Simulation summary

1. ferroelectric orthorhombic hafnium dioxide, Si_Hf–Ta_Hf complex, charge -2, spin 1/2, about C1 symmetry, nucleus: Ta with 7 O at 1.99 to 2.34 Å, part of the defect and with the most spin: PBEsol on HSE06 geometries (remark: the electron may be partly the host's own) Voronoi spin population of the atom 0.612 electrons
2. baddeleyite (zirconium oxide), point defect Te_O, q = -1, S = 1/2, 3-fold coordinated O site with a mean Zr–O distance of 2.09 Å, approximate C1 symmetry: HSE06 total spin-up minus spin-down population of the O atoms 0.27 electrons, total spin-up minus spin-down population of the Te atoms 0.01 electrons, total spin-up minus spin-down population of the Zr atoms 0.72 electrons
3. IGZO (P2/m), Mg_Zn–N_O complex, ordered-cation cell, O site, neighbours 2 Ga + 2 Zn, d_avg = 1.99 Å, M = 2 μB (q = +3), M = 1 μB (q = +2), metastable at q = +3: r²SCAN (remark: one charge is never the lowest (negative U); the pair isn't bound at some charges; one charge would lose its carrier to a band; such energies were too low in their lab check) photon energy of vertical emission on electron capture at charge +3, if radiative 0.58 eV, vertical excitation energy from the VBM to the defect level, initial charge state +3 1.21 eV
4. amorphous oxide of In and Zn in the atomic ratio 1:3, O atom (bonded to 4 Zn; 3.65 Å from the defect) at an O vacancy holding one H (charge +1; as H on metal; the missing O was bonded to 1 In and 3 Zn; nearest metals In at 1.8 Å, Zn at 2.1 Å, Zn at 2.2 Å, Zn at 2.2 Å and In at 3.3 Å): HSE06 on r2SCAN geometries (remark: such values missed their lab check; a learned potential made the glass) oxygen-17 quadrupolar coupling C_Q 1.59 MHz
5. elementary step CH3CH(CH3)OH* → CH3CH(CH2)OH* + H* on F-covered Mo(110) with 10.7 preadsorbed F atoms per nm², supercell area of 1.12 nm²: optB88-vdW//rev-vdW-DF2 (remark: the same calculation in rev-vdW-DF2 missed its lab check on clean surfaces' barriers; the layer has a lower arrangement that the search missed; the layer rearranges into a higher form than its reference, and a lower one may exist) energy barrier for the surface reaction from the adsorbed initial state 1.36 eV, change in apparent activation energy relative to the clean surface, both measured from the gas phase 0.06 eV
6. InN model cluster InCl2(H2O)-NHIn(OH)2(H2O) at the second transition state of its indium–nitrogen bond scission by HCl in aqueous medium, 3 further explicit waters, etchant at 1 mol/L, its parts already together, a path on which the metal first binds the new group; at this point: In-N breaks and 2 H transfers: ωB97M-V/SMD//B3LYP-D4 Wiberg bond order (WBO) of the indium–nitrogen bond to the leaving group 0.10, IAO charge on the central In atom 1.19 e, partial charge on the leaving nitrogen from intrinsic atomic orbital analysis -1.02 e
7. adlayer of CoCp on Co/Si-terminated CoSi2(110), supercell area of 1.62 nm²: optB88-vdW//rev-vdW-DF2 (remark: not checked against measurements) mean formation energy per adsorbate at 4.3 per nm², against Co(s), CH4(g) and H2(g) 5.20 eV
8. atomic O on Cl-precovered Ru(0001) (5.9 Cl/nm²), supercell area of 1.02 nm²: optB88-vdW//rev-vdW-DF2 (remark: the same calculation in rev-vdW-DF2 missed its lab check on clean surfaces) ΔE_form (ref. H2O(g) and H2(g)) -0.23 eV, shift in adsorption energy vs. the clean surface (positive if weaker) 0.46 eV
9. amorphous Ta2O5 with 4.7×10¹⁴ OH/cm², reaction O-Ti(NMe2)3* + H2O → O-Ti(NMe2)2(OH)* + HNMe2 (co-reactant's ligand exchange; following O-H* + Ti(NMe2)4 → O-Ti(NMe2)3* + HNMe2; the grafted Ti is bonded to two O and one OH of the surface), 1.27 nm² supercell: rev-vdW-DF2//r2SCAN+rVV10 (remark: r2SCAN+rVV10 missed its lab check on barriers; a barrierless path may exist; a higher saddle may lie on the way; a lower path may exist; one patch of a glass that a learned potential made; other bonds change too; the path ends above the lowest product, and the step's own rise may be far lower) ΔE‡_overall, largest rise from any state to a subsequent one, desorption step included 0.62 eV
10. Ge4SeS3 (P-1), point defect W_Ge, ordered alloy, Wyckoff site 2i with 3 S neighbors at an average distance of 2.44 Å, chemical potentials of the pure elements: rev-vdW-DF2 with HSE06 band edges (remark: not checked against measurements) defect formation energy with EF halfway between the VBM and CBM 2.26 eV, q minimizing the formation energy E_f(q) at EF = Eg/2 above the VBM 0.00 e
11. reaction NH* → H* + N* on Al/Co-terminated CoAl(110) precovered with 14.3 Al per nm², supercell area of 0.91 nm²: harmonic transition-state theory on RPBE//rev-vdW-DF2 log10 kf(200 °C) in s⁻¹ -3.3, log10 kf(300 °C) in s⁻¹ -0.4, log10 kf(400 °C) in s⁻¹ 1.7
12. c-indium sesquioxide, Ti_In–O_i complex, charge +2, spin 1/2, on the In site with 6 O at a mean 2.19 Å, about C1 symmetry, nucleus: In with 6 O at 2.10 to 2.31 Å, 4.52 Å from the atom with the most spin: PBEsol on HSE06 geometries (remark: the isotropic part lacks core polarization) Fermi contact hyperfine parameter a of ¹¹⁵In -14.2 MHz, axial hyperfine parameter b for indium-115 (with A∥ = a + 2b) -0.06 MHz
13. cubic strontium titanium oxide (Pm-3m), point defect Ir_Ti: DD-RSH-CAM (remark: spin-orbit coupling matters here, and is left out; less sure for a partly filled d or f shell) E(2+/+) - E_VBM 1.79 eV, E_CBM - E(2+/+) 2.48 eV
14. H-terminated InN(000-1), reaction GaCl3(g) + H* → GaCl2* + HCl(g) (exchange with a surface group; the molecule's Cl atom bonds to the surface group's H atom, and the rest of the molecule stays on the surface) at a surface N atom, three out of four top-layer atoms carry H, 1.30 nm² simulation cell: rev-vdW-DF2//r2SCAN+rVV10 (remark: not checked against measurements; the saddle may be that of another motion) activation barrier from the adsorbed state 2.74 eV, energy of the transition state above the separated reactants -0.38 eV, Ea,rev (from an intermediate) 0.25 eV, ΔE‡_overall, largest rise from any state to a subsequent one, desorption step included 2.95 eV
15. OsSi (Pm-3m), free-standing 1.1 nm thick (111) film, 13 atomic layers, both faces Si-terminated: r²SCAN Fermi-level DOS per atom 0.247 states/(eV atom)
16. gas-phase ligand exchange Rh(acac)(cod) + AlI3 → Rh(cod)I + Al(acac)I2, acac: acetylacetonate, cod: 1,5-cyclooctadiene: ωB97M-V//ωB97X-D3(BJ) (remark: not checked against measurements) reaction enthalpy ΔHr (298 K) -111.6 kJ/mol, Gibbs free energy of reaction at 100 °C and 1 bar -118.0 kJ/mol, Gibbs free energy of reaction at 200 °C and 1 bar -119.6 kJ/mol, Gibbs free energy of reaction at 300 °C and 1 bar -121.2 kJ/mol, Gibbs free energy of reaction at 400 °C and 1 bar -122.7 kJ/mol